Computed values

Crystal	Space group	Theory	Remark	Energy of mixing from AlP and AlAs in the P63mc structure [meV/atom]
orthorhombic Al₃As₂P	Cmc2₁	DFT-HSE06	doubtful: it includes the strain energy of another functional's geometry	2.273